We ran LDA on r²SCAN+rVV10 geometries on a free-standing HfO₂ slab (parent phase: tetragonal P42/nmc, orientation: (101), cation layers: 6) (indexed on a 3.6 × 3.6 × 5.2 Å cell, bare, doped with 1 Al for Hf and 1 F for O per 45 Å² cell, dopants in the second cation layer) (remark: not checked against measurements; the doped film is only metastable) and found that its solution energy (taking up corundum and HF and giving off monoclinic HfO2 and H2O) is 0.110 eV per Al and its Δ(E_vac,near − E_vac,far) on doping (faces near to and far from the dopants) is -0.55 eV.
We ran r²SCAN+rVV10 on a free-standing (001) film of 6 cation layers cut from polar orthorhombic (Pca21) ZrO2 (polar axis c, 1×2 cell, with 2 × (OH⁻ added on the positive face and H⁺ added on the negative face), doped with 2 Al for Zr and 1 O vacancy per 53 Å² cell, dopants in the outermost cation layer at the polarization's positive face) (remark: not checked against measurements; includes a lasting rearrangement of the host) and found that its energy of solution with corundum consumed and monoclinic ZrO₂ released is 0.357 eV per Al.